Calculated properties

| Formula | Symmetry | Case | Functional | Result |
|---|---|---|---|---|
| Zr2Tb4N5 | P-3m1 | O at infinite dilution | r2SCAN meta-GGA | heat of solution of oxygen on the nitrogen sublattice -6.77 eV; heat of solution of oxygen on the nitrogen sublattice at the solubility limit 0.15 eV; change in supercell volume on replacing one nitrogen atom with oxygen -1.1 Å³ |
| Sr4AsTe2Br | I4/mmm | - | HSE06 hybrid DFT | calculated direct band gap 1.99 eV; calculated SOC-corrected band gap 1.87 eV |
| TlPt4Pd2Mg4Li | P4/nmm | - | r2SCAN meta-GGA | ρ 11.53 g/cm3; energy relative to competing phases 56 meV atom⁻¹; cohesive energy of the solid 4.14 eV per atom; density of states at the Fermi energy 0.26 per eV per atom |
| Ti2Te3S | P-3m1 | (0001) surface | r2SCAN+rVV10 | surface energy σ 0.2 J m-2 |
| Rh15Ni48Ca | P-6m2 | - | r2SCAN meta-GGA | ρ 9.82 g/cm3; energy relative to competing phases 58 meV atom⁻¹; cohesive energy of the solid 4.76 eV per atom; density of states at the Fermi energy 1.32 per eV per atom |
| SrLa2Y5NiBi6S2 | R3m | - | r2SCAN+rVV10 | net magnetization 0.0 μB/atom |
| gadolinium digermanate (Gd2Ge2O7) | Fd-3m | neutral O monovacancy | HSE06 hybrid DFT | net moment change per monovacancy (ΔM_vac) 0.00 μB |
| Al2PtMgO6 | R3 | - | r2SCAN meta-GGA | elastic shear modulus 120 GPa; Young's modulus 305 GPa |
| LiB3N | P-3m1 | (0001) surface | r2SCAN meta-GGA | VBM depth below vacuum 2.7 eV |
| RuRh3O6 | R3 | - | r2SCAN meta-GGA | bulk modulus B_0 251 GPa |
| Ru4Ta8CsS2 | Cmcm | - | r2SCAN+rVV10 | calculated band gap 0.0 eV |
| Au12Cu56Si9 | R-3 | - | r2SCAN meta-GGA | ρ 10.59 g/cm3; energy relative to competing phases 54 meV atom⁻¹; cohesive energy of the solid 3.92 eV per atom; density of states at the Fermi energy 0.28 per eV per atom |
| Zn3Ag2SiO6 | P31m | (10-10) surface | r2SCAN meta-GGA | surface energy σ 0.8 J m-2 |
| Bi4Ag5S9 | I4/mmm | - | r2SCAN+rVV10 | bulk modulus B_0 73 GPa |
| Sr3Ba6Na4Rb2Te12 | R3 | (11-20) surface | HSE06, as a correction to r2SCAN+rVV10 | HSE06 ionisation potential (IP) for the lowest-energy facet 4.63 eV; EA (HSE06) 1.56 eV |
| IrSn2 | Cmce | (210) surface | r2SCAN meta-GGA | WF 4.6 eV |
| YCo | Pm-3m | - | r2SCAN meta-GGA | bulk modulus B_0 73 GPa |
| Zn4CsAs3 | P4/mmm | - | r2SCAN+rVV10 | E_form -0.4 eV per atom |
| TiNbO3(PO4) | P1 | - | r2SCAN meta-GGA | ρ 4.12 g/cm3; cohesive energy of the solid 6.28 eV per atom |
| Fe3CuO6 | R3 | - | r2SCAN+U | elastic shear modulus 92 GPa; Young's modulus 240 GPa |
| InPt3Pd4 | C2/m | - | r2SCAN meta-GGA | V/N 16 A^3/atom |
| Pt4LaCa | F-43m | - | r2SCAN meta-GGA | E_form -1.1 eV per atom |
| MoBiSrLiO6 | P21 | - | r2SCAN meta-GGA | E_form -2.2 eV per atom |
| Os5Gd2NaSi5 | P4/nmm | - | r2SCAN meta-GGA | ρ 10.46 g/cm3; energy relative to competing phases 15 meV atom⁻¹; cohesive energy of the solid 6.25 eV per atom; density of states at the Fermi energy 0.39 per eV per atom |